With LDA, we obtain for α-In2Se3-type monolayer Ga2SSe2 (Se-Ga-S-Ga-Se, bottom to top) (uniform polarization reversal at fixed lattice) (remark: not checked against measurements) a ΔEsw of 88.50 meV per 5-atom cell.